## La2AgCu3 (Fmmm), Pd substituting for Ag, 1 in 6
r2SCAN+rVV10 results
remark: doubtful: it includes the strain energy of another functional's geometry
energy of substitution: -1.14 eV

## Hf2TiSe2Te4, neutral Hf vacancy in a sheet, 27-atom cell
DFT-HSE06 results
remark: doubtful: the average over energy may be far from the value at the Fermi level itself, and can even change the other way
density of electronic states g(E) within roughly 0.4 eV on either side of the Fermi level: 0.107 states/eV per atom

## Sr2Ca3IrPd (P-1)
PET-MAD-S 1.6 (machine-learned potential) results
B0: 28 GPa

## Mg3Sc3Rh2 (P-62m), neutral Sc_Mg defect, 24-atom supercell, referenced to the pure elements
DFT-HSE06 results
remark: doubtful: it includes the strain energy of another functional's geometry
E_f: 0.33 eV

## Cd6Zn4Se2TeS7 (Pm)
MACE-MPA-0 (machine-learned potential) results
B0: 48 GPa

## ordered Ba0.75Sr0.25Mg (P4/mmm), neutral Ba_Mg defect (14-fold site), 32-atom supercell, referenced to the pure elements
PET-OMAD-S (machine-learned potential) results
E_f: 0.43 eV

## IrRhGe4 (I4_1/amd)
HSE03+SOC results
density of electronic states g(E) within roughly 0.4 eV on either side of the Fermi level: 0.347 states/eV per atom

## LaRuSbO6(11-20) surface (P312), 7.9 Å thick layer
DFT-PBEsol results
net magnetization: 0.21 Bohr magnetons per atom